First-principles data

- Pb$_3$Zn$_2$S$_3$Se$_2$ in Cm, #8: r²SCAN V/N 27.2 Å³ per atom